added fluorine atom in amorphous Al60Ti40, averaged over supercells, no ZPE correction by PBEsol on rescaled r2SCAN geometries (remark: not checked against measurements; the chain of hops may not join up in DFT; for H in metallic glasses such barriers are mostly above the measured ones; a learned potential made the glass) => permeation activation energy (per atom, referenced to gas-phase F2) -2.03 eV, Ea for diffusion 1.47 eV
added bromine atom in amorphous WSi2, averaged over supercells, no ZPE correction by PBEsol on rescaled r2SCAN geometries (remark: not checked against measurements; leaves out a cell with no converged saddle; for H in metallic glasses such barriers are mostly above the measured ones; a learned potential made the glass) => permeation activation energy (per atom, referenced to gas-phase Br2) 4.93 eV
added fluorine atom in amorphous Ta50N32O18, in one simulation cell, at the highest saddle point of the most favorable long-range diffusion path, 2.00, 2.12 and 2.19 Å from neighboring Ta atoms, excluding zero-point energy by DFT (r2SCAN) (remark: not checked against measurements; a cell of the glass isn't fully settled; the settled glass's own saddles weren't calculated, which makes the barrier unsure; for H in metallic glasses such barriers are mostly above the measured ones; a learned potential made the glass) => permeation activation energy (per atom, referenced to gas-phase F2) -1.74 eV, Ea for diffusion 3.13 eV
an extra Cl atom in amorphous Ta50C25N25, in one cell, at the highest saddle of the easiest endless path, with nearby atoms Ta 2.44, Ta 2.48, C 2.49, Ta 2.51, Ta 2.62, N 2.70, C 2.76, N 2.77, C 2.79, Ta 2.83, Ta 3.00 Å away, without zero-point energy by RPBE on rescaled r2SCAN geometries (remark: not checked against measurements; for H in metallic glasses such barriers are mostly above the measured ones; a learned potential made the glass) => permeation activation energy (per atom, referenced to gas-phase Cl2) 4.47 eV
added oxygen atom in amorphous Ru50Ti50, in one cell, at the highest saddle of the easiest endless path, with nearby atoms Ti 1.92, Ti 2.00, Ti 2.02, Ru 2.11, Ru 2.19 Å away, without zero-point energy by DFT (r2SCAN) (remark: not checked against measurements; for H in metallic glasses such barriers are mostly above the measured ones; a learned potential made the glass) => permeability activation energy EΦ per atom referenced to ³O2(g) -2.40 eV, Ea for diffusion 1.77 eV